{"formula": "NbVRuC", "sg": "P-6m2", "xc": "DFT-PBEsol", "B_0 [GPa]": 263}
{"formula": "In4SnS3", "sg": "I4/mmm", "xc": "DFT-PBEsol", "B_0 [GPa]": 63}
{"formula": "V2Fe", "sg": "P-3m1", "xc": "MACE-MPA-0 (machine-learned potential)", "B_0 [GPa]": 217}
{"formula": "FeCo4Zn3", "sg": "P4/mmm", "xc": "DFT-PBEsol", "B_0 [GPa]": 191}
{"formula": "MoWV4", "sg": "F-43m", "xc": "DFT-HSE06", "B_0 [GPa]": 252}
{"formula": "PtPN", "sg": "P213", "xc": "DFT-PBEsol", "B_0 [GPa]": 241}
{"formula": "RbCuZnSe2", "sg": "Cmme", "xc": "HISS", "B_0 [GPa]": 21}
{"formula": "MgCdHgS3", "sg": "Cm", "xc": "DFT-r2SCAN", "B_0 [GPa]": 60}
{"formula": "TaWSSe3", "sg": "P3m1", "xc": "HSE06+D3(BJ)", "B_0 [GPa]": 68}
{"formula": "CaMgS2O8", "sg": "R-3", "xc": "DFT-PBEsol", "B_0 [GPa]": 66}
{"formula": "Mg5STe4", "sg": "I-4m2", "xc": "MACE-MPA-0 (machine-learned potential)", "B_0 [GPa]": 41}
{"formula": "Sc6SiGe2Se3", "sg": "C2/m", "xc": "DFT-PBEsol", "B_0 [GPa]": 82}
{"formula": "SrCa2S3", "sg": "P-3m1", "xc": "PET-OMat-S+D3(BJ) (machine-learned potential)", "B_0 [GPa]": 58}
{"formula": "Cd2GeSiAs4", "sg": "I-4", "xc": "DFT-PBEsol", "B_0 [GPa]": 63}
{"formula": "SrCaSc2P2O2", "sg": "Pm", "xc": "MACE-MPA-0+D3(BJ) (machine-learned potential)", "remark": "doubtful: it relaxed to a cell whose proportions differ from the given one's by over 8%", "B_0 [GPa]": 67}
{"formula": "ZrTiCu4In2", "sg": "P4/mmm", "xc": "PET-OMat-S (machine-learned potential)", "B_0 [GPa]": 114}